First-principles data

crystal	theory	remark	TS Ta···C distance (bond cleavage) [Å]	abs(ν_imag) at the TS, rigid slab [1/cm]	Bader charge on the adsorbate in the transition state (net) [e]	ZPE(TS) − ZPE(reactant state) [eV]
splitting of surface-bound Ta(CH₃)₂Cl₂ into surface-bound Ta(CH₃)Cl₂ and CH₃ on the nitrogen-terminated (101̄1) face of the epsilon phase of TaN	rev-vdW-DF2	an earlier saddle may be higher	3.09	78	-0.51	-0.08